Computed values

According to LAK on r²SCAN geometries, an O atom (bonded to 1 In, 1 Ga and 2 Zn at 1.90 to 2.27 Å) in a-InGaZnO$_4$ cooled at a rate of 270 × 10¹² K/s (melt-quench model no. 4, without defects) (remark: such values missed their lab check; a learned potential made the glass) has an electric quadrupole coupling constant C_Q of the O-17 nucleus of -4.54 MHz.